Calculated properties

Ge (space group Fd-3m, No. 227), uniaxial tension along [100] superimposed on a constant hydrostatic pressure of 8 GPa, other stress components relaxed, stress and strain relative to the hydrostatic state by HSE06 on r2SCAN geometries (remark: not checked against measurements; a rough estimate, from a coarse k-mesh; in r2SCAN an instability sets in before the peak) -> estimated ideal tensile strength σ_ideal at the r2SCAN peak-stress strain 23.1 GPa
Au (space group Fm-3m, No. 225), tensile loading in the [111] direction, uniaxial stress state by r2SCAN meta-GGA (remark: this method missed its lab check; in r2SCAN an instability sets in before the peak) -> tensile σ_ideal (first true-stress peak) 7.60 GPa, ideal strength normalized by Young's modulus 0.112
C (space group Fd-3m, No. 227), uniaxial tension along [100] superimposed on a constant hydrostatic pressure of 4 GPa, other stress components relaxed, stress and strain relative to the hydrostatic state by RPBE (remark: not checked against measurements; in r2SCAN an instability sets in before the peak) -> tensile σ_ideal (first true-stress peak) 204.5 GPa, engineering tensile strain at peak stress 37.5 %
InP (space group F-43m, No. 216), ordered Ga-for-In substitution (1 per 4 In sites), neutral In3GaP4 supercell, space group P-43m, uniaxial tension along [111], all other stress components relaxed by DFT (PBEsol) (remark: not checked against measurements; earlier instabilities weren't tested) -> tensile σ_ideal (first true-stress peak) 12.3 GPa, engineering tensile strain at peak stress 14.4 %, Δσ_ideal/σ_ideal(pure host) -1.5 %
Si (space group Fd-3m), under a constant hydrostatic tension of 2 GPa, in tension along [100], other stresses relaxed, stress and strain counted from the hydrostatic state by HSE06 on r2SCAN geometries (remark: not checked against measurements; a rough estimate, from a coarse k-mesh) -> estimated ideal tensile strength σ_ideal at the r2SCAN peak-stress strain 30.2 GPa
GaAs (space group F-43m, No. 216), tensile loading in the [111] direction, uniaxial stress state by HSE06 on r2SCAN geometries (remark: the same calculation in r2SCAN missed its lab check) -> estimated ideal tensile strength σ_ideal at the r2SCAN peak-stress strain 13.0 GPa
fcc Cu Σ5(310)[001] symmetric tilt grain boundary with substitutional Te, 0 K tensile test normal to the grain boundary with no lateral cell relaxation, one Te atom for every 0.20 nm² of boundary, 40-site bicrystal model measuring 3.6 Å in its narrowest direction with a boundary every 12 Å by RPBE (remark: not checked against measurements; usually a few % past an instability) -> theoretical tensile strength (peak normal stress) 9.1 GPa
AlN (space group P63mc, No. 186), ordered Be-for-Al substitution (1 per 8 Al sites), wurtzite, charge-neutral Al7BeN8 supercell, space group P3m1, uniaxial tension along [0001], other stress components relaxed by HSE06 on r2SCAN geometries (remark: not checked against measurements; earlier instabilities weren't tested) -> estimated ideal tensile strength σ_ideal at the r2SCAN peak-stress strain 33.2 GPa